First-principles data

Calculations on the gas-phase reaction Ru(CO)4(CNMe) → Ru(CO)4 + CNMe (CNMe: methyl isocyanide) with a collision-limit estimate on PBE0-D3(BJ) (remark: not checked against measurements) yield an upper-bound log10 k(p→∞) at 200 °C, with k in s⁻¹ of -0.7, an upper-bound log10 k(p→∞) at 300 °C, with k in s⁻¹ of 2.6 and an upper-bound log10 k(p→∞) at 400 °C, with k in s⁻¹ of 4.9.
With a collision-limit estimate on CCSD(T)//PBE0-D3(BJ), we obtain for the gas-phase reaction Ga(iPr-amd) → Ga + iPr-amd (iPr-amd: N,N'-diisopropylacetamidinato) (remark: not checked against measurements) an upper-bound log10 k(p→∞) at 200 °C, with k in s⁻¹ of -23.2, an upper-bound log10 k(p→∞) at 300 °C, with k in s⁻¹ of -16.2 and an upper-bound log10 k(p→∞) at 400 °C, with k in s⁻¹ of -11.3.
With a collision-limit estimate on CCSD(T)//PBE0-D3(BJ), we obtain for the gas-phase reaction [InMe2F]2 → 2 InMe2F (remark: not checked against measurements) an upper-bound log10 k(p→∞) at 200 °C, with k in s⁻¹ of -2.9, an upper-bound log10 k(p→∞) at 300 °C, with k in s⁻¹ of 0.8 and an upper-bound log10 k(p→∞) at 400 °C, with k in s⁻¹ of 3.5.
Calculations on the gas-phase reaction [Zn(OSiMe3)2]2 → 2 Zn(OSiMe3)2 with a collision-limit estimate on PBE0-D3(BJ) (remark: not checked against measurements) yield an upper-bound log10 k(p→∞) at 200 °C, with k in s⁻¹ of 3.4, an upper-bound log10 k(p→∞) at 300 °C, with k in s⁻¹ of 6.7 and an upper-bound log10 k(p→∞) at 400 °C, with k in s⁻¹ of 9.0.
With a collision-limit estimate on ωB97M(2)//PBE0-D3(BJ), we obtain for the gas-phase reaction Te(vinyl)2 → Te(vinyl) + vinyl (remark: not checked against measurements) an upper-bound log10 k(p→∞) at 200 °C, with k in s⁻¹ of -10.2, an upper-bound log10 k(p→∞) at 300 °C, with k in s⁻¹ of -5.2 and an upper-bound log10 k(p→∞) at 400 °C, with k in s⁻¹ of -1.6.
With a collision-limit estimate on PBE0-D3(BJ), we obtain for the gas-phase reaction [Be(OMe)2]2 → 2 Be(OMe)2 (remark: not checked against measurements) an upper-bound log10 k(p→∞) at 200 °C, with k in s⁻¹ of -4.1, an upper-bound log10 k(p→∞) at 300 °C, with k in s⁻¹ of 0.4 and an upper-bound log10 k(p→∞) at 400 °C, with k in s⁻¹ of 3.5.
With a collision-limit estimate on ωB97M-V//PBE0-D3(BJ), we obtain for the gas-phase reaction MgCl(NEtMe) → MgCl + NEtMe (remark: not checked against measurements) an upper-bound log10 k(p→∞) at 200 °C, with k in s⁻¹ of -13.7, an upper-bound log10 k(p→∞) at 300 °C, with k in s⁻¹ of -8.1 and an upper-bound log10 k(p→∞) at 400 °C, with k in s⁻¹ of -4.2.
With a collision-limit estimate on ωB97M(2)//PBE0-D3(BJ), we obtain for the gas-phase reaction InH3(NH3) → InH3 + NH3 (remark: not checked against measurements) an upper-bound log10 k(p→∞) at 200 °C, with k in s⁻¹ of 8.1, an upper-bound log10 k(p→∞) at 300 °C, with k in s⁻¹ of 9.5 and an upper-bound log10 k(p→∞) at 400 °C, with k in s⁻¹ of 10.4.
With a collision-limit estimate on r2SCAN-D4//PBE0-D3(BJ), we obtain for the gas-phase reaction BCl3(NH3) → BCl3 + NH3 (remark: not checked against measurements) an upper-bound log10 k(p→∞) at 200 °C, with k in s⁻¹ of 7.1, an upper-bound log10 k(p→∞) at 300 °C, with k in s⁻¹ of 8.9 and an upper-bound log10 k(p→∞) at 400 °C, with k in s⁻¹ of 10.2.
Calculations on the gas-phase reaction ZnCpCl → ZnCp + Cl with a collision-limit estimate on CCSD(T)//PBE0-D3(BJ) (remark: not checked against measurements) yield an upper-bound log10 k(p→∞) at 200 °C, with k in s⁻¹ of -30.4, an upper-bound log10 k(p→∞) at 300 °C, with k in s⁻¹ of -22.1 and an upper-bound log10 k(p→∞) at 400 °C, with k in s⁻¹ of -16.3.
Calculations on the gas-phase reaction Zr(MeCp)H3 → Zr(MeCp)H2 + H with a collision-limit estimate on CCSD(T)//PBE0-D3(BJ) (remark: not checked against measurements) yield an upper-bound log10 k(p→∞) at 200 °C, with k in s⁻¹ of -17.2, an upper-bound log10 k(p→∞) at 300 °C, with k in s⁻¹ of -11.2 and an upper-bound log10 k(p→∞) at 400 °C, with k in s⁻¹ of -7.0.
Calculations on the gas-phase reaction Sn(NMe2)4 → Sn(NMe2)3 + NMe2 with a collision-limit estimate on ωB97M-V//PBE0-D3(BJ) (remark: not checked against measurements) yield an upper-bound log10 k(p→∞) at 200 °C, with k in s⁻¹ of -5.7, an upper-bound log10 k(p→∞) at 300 °C, with k in s⁻¹ of -1.1 and an upper-bound log10 k(p→∞) at 400 °C, with k in s⁻¹ of 2.1.